We ran DFT (PBE) on CCrFeN [P3m1, No. 156] (biaxially strained by -0.8% in the (0001) plane) and found that its density of states within about 0.2 eV of the Fermi energy is 0.675 states/eV per atom, its average electron speed at the Fermi level is 2.365 10⁵ m/s, its spin polarisation in the vicinity of the Fermi level is -18.96 %, its maximum atom-resolved spin moment is 1.276 μB and its E_strained − E_unstrained is 1.630 meV per atom. When the zinc oxide ZnO [P63/mmc, No. 194] is calculated with HSE06@PBE, the calculated direct gap Eg,dir is 2.376 eV. Measurements on ZnO (P63mc) find a band gap of 3.35 eV (300 K). When the magnesium oxide MgO [Fm-3m, No. 225] (biaxially strained by +0.8% in the (001) plane) is calculated with SevenNet-0 (machine-learned potential), the E_strained − E_unstrained is 0.907 meV per atom and the mean in-plane stress σ∥ (positive = tensile) is 1.859 GPa. We ran DFT (PBE) on the copper indium sulfide CuInS2 [R3m, No. 160] and found that its relative energy E_rel (reference: I-42d structure) is 82.65 meV per atom. When Al2Ga2GeO8 [C2/m, No. 12] (at a pressure of 1.5 GPa) is calculated with DFT (PBEsol), the longest Ge bond length in the first coordination shell is 1.943 Å and the ΔV/V0 is -0.927 %. We ran PET-MAD-S 1.6 (machine-learned potential) on the zinc tin selenide ZnSn5Se6 [Cmm2, No. 35] and found that its volume is 27.4 A^3/atom. We ran DFT (PBE) on GeO8Sn3 [P2/m, No. 10] and found that its ΔHf is -1.57 eV/atom. We ran MEAM (force field) on MnNi2Co intermetallic [P3m1, No. 156] and found that its elastic tensor component C44 is 62.96 GPa, its Poisson's ratio νH in the Hill approximation is 0.319, its longitudinal acoustic velocity (polycrystalline average) is 5.757 km s⁻¹, its S-wave velocity of the polycrystalline material is 2.967 km s⁻¹ and its Debye temperature from elastic wave velocities is 441.0 K. We ran GW (G0W0@PBEsol) on the indium gallium aluminum nitride InGaAl2N4 [P3m1, No. 156] (under uniaxial strain of +1% in the [1-100] direction) and found that its calculated band-gap energy is 2.30 eV. When CCrNNb [P3m1, No. 156] is calculated with DFT (PBE), the ΔHf is -0.37 eV/atom. When the magnesium iron telluride Mg3FeTe4 [P-4m2, No. 115] is calculated with PET-OMat-S (machine-learned potential), the B0 is 37 GPa. When the zirconium titanium silicide ZrTiSi2 [Pmc21, No. 26] (under uniaxial strain of -1% in the [100] direction) is calculated with CHGNet 0.3.0 (machine-learned potential), the E_strained − E_unstrained is 0.347 meV per atom and the uniaxial normal stress (compression negative) is -0.664 GPa.